First-principles data

r2SCAN on HSE06 geometries gives C on Si's site next to Ga on Si's site in 4H-SiC (space group P63mc) (4H polytype, charge 0, spin 1/2, on the hexagonal site of Si and the quasi-cubic site of Si, about Cs symmetry, nucleus: C with 3 Si at 1.85 to 1.88 Å and 1 Ga at 1.98 Å, 3.28 Å from the atom with the most spin, mean of 2 alike) a spin density integrated over the atom's Voronoi cell of 0.065 electrons.